First-principles data

| crystal | space group | system | functional | electronic density of states near the Fermi level (within about 0.4 eV) [states/eV per atom] | spin polarization P close to the Fermi level [%] | largest single-site spin moment (m_max) [μ_B] |
|---|---|---|---|---|---|---|
| Pt2NiAgCo8 | P2/m | at the lattice parameters of Pt2NiAgCu8 | HSE06 | 0.281 | -41.25 | 2.330 |